{"formula": "near-interface N_O in an a-Al2O3/a-In3GaZn2O8 stack", "case": "d = 0.2 Å from interface 1 into a-Al2O3, local coordination 3 × Al", "xc": "TASK", "remark": "one site in one model; shallow levels aren't counted", "most stable defect charge state with the Fermi energy at the amorphous In3GaZn2O8 valence-band edge [e]": 2, "q at E_F = E_CBM of amorphous In3GaZn2O8 [e]": -1}
{"formula": "interstitial nitrogen near the interface between amorphous HfO2 and the underlying amorphous In3GaZn2O8", "case": "0.6 Å into the amorphous In3GaZn2O8 from interface 2, bonded to 2 O at charge +3, bonded to 2 Hf + 1 In + 1 O at charge -1", "xc": "TASK", "remark": "one site in one model; shallow levels aren't counted; includes a wider rearrangement of the stack; a more oxidized form may be more stable", "most stable defect charge state with the Fermi energy at the amorphous In3GaZn2O8 valence-band edge [e]": 3, "q at E_F = E_CBM of amorphous In3GaZn2O8 [e]": -1}